DFT results

Calculations on Cl on O's site next to Mg on Zr's site in monoclinic ZrO2 [P21/c] (charge 0, spin 1/2, on the O site with 3 Zr at a mean 2.09 Å, about C1 symmetry, nucleus: Zr with 7 O at 2.09 to 2.21 Å and 1 Cl at 3.26 Å, 2.14 Å from the atom with the most spin) with r2SCAN on HSE06 geometries (remark: this charge is never the stable one; the isotropic part is numerically unsure by about 3 MHz; the isotropic part lacks core polarization; in a test radical the isotropic part was over 25% off the all-electron value) yield a ⁹¹Zr Fermi contact term A_iso of 10.3 MHz.